{"compound": "TaRuC2", "space_group": "P-6", "method": "MACE-MPA-0 (machine-learned potential)", "softest optical mode frequency at q = 0 (negative if unstable) [cm^-1]": -71.58}
{"compound": "HgZnTe2", "space_group": "No. 160", "system": "biaxially strained by +2.4% in the (0001) plane, cell otherwise fixed", "method": "PBEsol", "softest optical mode frequency at q = 0 (negative if unstable) [cm^-1]": 27.44}
{"compound": "cubic SrTiO3", "system": "biaxially strained by +2% in the (001) plane, cell otherwise fixed", "method": "LDA", "softest optical mode frequency at q = 0 (negative if unstable) [cm^-1]": -153.8, "one-third of the trace of the high-frequency dielectric tensor": 6.436, "lab value": "unstrained SrTiO3 (perovskite, Pm-3m): electronic permittivity 5.2"}
{"compound": "L12 Ni3Pt", "space_group": "No. 221", "method": "PBE", "softest optical mode frequency at q = 0 (negative if unstable) [cm^-1]": 149.4}
{"compound": "Bi2ScTiO6", "space_group": "I4/m", "method": "MACE-MPA-0 (machine-learned potential)", "softest optical mode frequency at q = 0 (negative if unstable) [cm^-1]": -102.3}
{"compound": "Al2SeS", "space_group": "No. 31", "method": "PBE", "softest optical mode frequency at q = 0 (negative if unstable) [cm^-1]": 62.50, "one-third of the trace of the high-frequency dielectric tensor": 6.218}
{"compound": "Hf4S7Se", "space_group": "P3m1", "system": "-1.5% biaxial strain in the (0001) plane", "method": "PBE+D3(BJ)", "softest optical mode frequency at q = 0 (negative if unstable) [cm^-1]": 59.53}
{"compound": "GeSi2", "space_group": "No. 119", "system": "-2% axial strain in the [001] direction", "method": "PET-OMAD-S (machine-learned potential)", "softest optical mode frequency at q = 0 (negative if unstable) [cm^-1]": 93.70}
{"compound": "Cs2PtC2", "space_group": "No. 164", "method": "PBE", "softest optical mode frequency at q = 0 (negative if unstable) [cm^-1]": 25.56}
{"compound": "PbMg2Se3", "space_group": "P-3m1", "method": "PBE", "softest optical mode frequency at q = 0 (negative if unstable) [cm^-1]": 55.37}
{"compound": "Sc2AlN3", "space_group": "No. 119", "method": "PBE", "softest optical mode frequency at q = 0 (negative if unstable) [cm^-1]": 175.4, "one-third of the trace of the high-frequency dielectric tensor": 6.210}
{"compound": "ScSbSe2Te", "system": "ultrathin sheet, under an in-plane biaxial strain of +2%", "method": "MACE-MPA-0 (machine-learned potential)", "softest optical mode frequency at q = 0 (negative if unstable) [cm^-1]": 51.36}
{"compound": "InGaAl2P4", "space_group": "No. 156", "method": "PET-OMat-S (machine-learned potential)", "softest optical mode frequency at q = 0 (negative if unstable) [cm^-1]": 54.86}
{"compound": "BP", "space_group": "No. 187", "system": "biaxial ε∥ = -1%, (0001) plane", "method": "LDA", "softest optical mode frequency at q = 0 (negative if unstable) [cm^-1]": 41.02}
{"compound": "inverse perovskite Ti3InN", "system": "+0.75% axial strain in the [110] direction", "method": "vdW-DF-cx", "softest optical mode frequency at q = 0 (negative if unstable) [cm^-1]": 150.8}
{"compound": "tetragonal SiS2", "system": "biaxial ε∥ = +1.5%, (001) plane", "method": "PBE+D3(BJ)", "softest optical mode frequency at q = 0 (negative if unstable) [cm^-1]": 130.5}
{"compound": "CuAlS2", "space_group": "No. 122", "system": "same cell size and shape as CuAlSe2", "method": "PBE", "softest optical mode frequency at q = 0 (negative if unstable) [cm^-1]": 34.58}
{"compound": "ZrPtS4", "space_group": "P2/m", "method": "PET-MAD-S 1.6+D3(BJ) (machine-learned potential)", "softest optical mode frequency at q = 0 (negative if unstable) [cm^-1]": -39.18}
{"compound": "K2PdCl4", "space_group": "No. 123", "system": "biaxial ε∥ = -0.75%, (001) plane", "method": "r2SCAN", "softest optical mode frequency at q = 0 (negative if unstable) [cm^-1]": 89.97}
{"compound": "C2Si", "space_group": "P3m1", "method": "PET-OMat-S (machine-learned potential)", "softest optical mode frequency at q = 0 (negative if unstable) [cm^-1]": 226.1}
{"compound": "TiTaGeSi3", "space_group": "No. 21", "method": "PET-OMat-S (machine-learned potential)", "softest optical mode frequency at q = 0 (negative if unstable) [cm^-1]": 88.83}
{"compound": "SiGe", "space_group": "P-3m1", "system": "+0.8% biaxial strain in the (11-20) plane", "method": "GFN1-xTB (tight binding)", "softest optical mode frequency at q = 0 (negative if unstable) [cm^-1]": 68.97}
{"compound": "In3GaSe4", "space_group": "P3m1", "method": "PET-OMAD-S+D3(BJ) (machine-learned potential)", "softest optical mode frequency at q = 0 (negative if unstable) [cm^-1]": 14.71}
{"compound": "L10 FeNi", "system": "-3% axial strain in the [110] direction", "method": "PBEsol", "softest optical mode frequency at q = 0 (negative if unstable) [cm^-1]": 201.1}